r2SCAN+rVV10 run on PtBr₂I₂ in C2/m, Se-on-Br substitution, 1/10 substitution finished: net spin magnetization integrated over the cell = 1 μ_B, largest atomic spin magnetic moment = 0.578 μ_B
r2SCAN+rVV10 run on ZnSiO₃ in Ibam, Co-on-Zn substitution, 1/8 substitution finished: net spin magnetization integrated over the cell = 3 μ_B, largest atomic spin magnetic moment = 2.547 μ_B
r2SCAN+D3(BJ) run on CuAsF₅ in C2/c finished: net spin magnetization integrated over the cell = 4 μ_B, largest atomic spin magnetic moment = 0.788 μ_B
r2SCAN+D3(BJ)-ATM run on RbBeI3 in C2/m, Te substituting for I (3-fold site), 1 in 18 finished: net spin magnetization integrated over the cell = 1 μ_B, largest atomic spin magnetic moment = 0.373 μ_B
r2SCAN+D3(BJ)-ATM run on RuLaBa₂O₆ in P1̄, Sr-on-Ba substitution, 1/6 substitution (remark: not the ground state) finished: net spin magnetization integrated over the cell = 9 μ_B, largest atomic spin magnetic moment = 1.822 μ_B
PBEsol run on rhombohedral perovskite AlLaO₃, Hg-on-Al substitution, 1/14 substitution finished: net spin magnetization integrated over the cell = 1 μ_B, largest atomic spin magnetic moment = 0.242 μ_B
PBEsol run on CeLi₂N₂ in P3̄m1, C-on-N substitution, 1/12 substitution finished: net spin magnetization integrated over the cell = 1 μ_B, largest atomic spin magnetic moment = 0.246 μ_B
PBEsol run on CdTe, Nb-on-Cd substitution, 6.25% Nb doping (remark: doubtful: the moment doesn't fit the electron count, so bands are partly filled on this k-mesh) finished: net spin magnetization integrated over the cell = 2.749 μ_B, largest atomic spin magnetic moment = 1.589 μ_B
PBEsol+SOC run on PbCa₂I₆ in P3̄1m, neutral I monovacancy, 27-atom supercell finished: net spin magnetization integrated over the cell = 0.949 μ_B, largest atomic spin magnetic moment = 0.221 μ_B, max. abs. orbital moment on a single atom = 0.099 μ_B
TM run on MnCaSrO₄ in I4mm, neutral Sr monovacancy, 28-atom supercell (remark: doubtful) finished: net spin magnetization integrated over the cell = 0.299 μ_B, largest atomic spin magnetic moment = 2.478 μ_B
r2SCAN+rVV10 run on Al₄CoMn₃ in P4/mmm finished: net spin magnetization integrated over the cell = 31.58 μ_B, largest atomic spin magnetic moment = 2.893 μ_B
HSEsol run on Pt₉MnSc₂ in P4/mmm, neutral O interstitial defect, 24-atom supercell finished: net spin magnetization integrated over the cell = 11.19 μ_B, largest atomic spin magnetic moment = 4.287 μ_B
sX-LDA run on SiSe2 in P21/c, Ir substituting for Si (site 2 of 2), 1 in 8 (remark: doubtful) finished: net spin magnetization integrated over the cell = 0.500 μ_B, largest atomic spin magnetic moment = 0.352 μ_B
r2SCAN run on IrBaCsH₆ in F4̄3m, Sn-on-Ir substitution, 1/8 substitution finished: net spin magnetization integrated over the cell = 1 μ_B, largest atomic spin magnetic moment = 0.023 μ_B
PBEsol run on Na2B2Se7 in P-1, neutral B vacancy, 44-atom cell finished: net spin magnetization integrated over the cell = 1 μ_B, largest atomic spin magnetic moment = 0.284 μ_B
r2SCAN run on RbFrSb₃ in Fmmm, Si-on-Sb substitution (site 1 of 2), 1/18 substitution (remark: doubtful: the moment doesn't fit the electron count, so bands are partly filled on this k-mesh) finished: net spin magnetization integrated over the cell = 0.750 μ_B, largest atomic spin magnetic moment = 0.126 μ_B
r2SCAN+rVV10 run on SrBi2O4 in C2/m, Pd substituting for Bi (site 2 of 2), 1 in 8 finished: net spin magnetization integrated over the cell = 1 μ_B, largest atomic spin magnetic moment = 0.396 μ_B
PBEsol run on ScSbO₄ in I4₁md, neutral Sc on the Sb site, 24-atom supercell (remark: doubtful: the moment doesn't fit the electron count, so bands are partly filled on this k-mesh) finished: net spin magnetization integrated over the cell = 1.716 μ_B, largest atomic spin magnetic moment = 0.374 μ_B
PBEsol run on Ag₂BeGeSe₄ in I4̄, Cl-on-Se substitution, 1/16 substitution finished: net spin magnetization integrated over the cell = 0.998 μ_B, largest atomic spin magnetic moment = 0.180 μ_B
optPBE-vdW run on FeNiSnO4 in Imma, neutral Ni-on-Sn antisite, 28-atom cell (remark: doubtful: the run may have ended in a false, metastable or unconverged electronic or spin state) finished: net spin magnetization integrated over the cell = 12 μ_B
HSE06 run on CdVI₄, neutral Cd monovacancy in a sheet, 36-atom supercell finished: net spin magnetization integrated over the cell = 16 μ_B, largest atomic spin magnetic moment = 2.815 μ_B
LDA run on CaBi2HfO6 in R3, Hg substituting for Bi (site 2 of 2), 1 in 6 finished: net spin magnetization integrated over the cell = 0.920 μ_B, largest atomic spin magnetic moment = 0.152 μ_B
HSE06 run on NbFePb₂O₆ in I4/mmm, Tl-on-Pb substitution, 1/6 substitution (remark: not the ground state; doubtful) finished: net spin magnetization integrated over the cell = 14 μ_B
r2SCAN+rVV10 run on NiBa₃O₄ in R3̄c, Zn-on-Ni substitution, 1/4 substitution finished: net spin magnetization integrated over the cell = 6 μ_B, largest atomic spin magnetic moment = 1.399 μ_B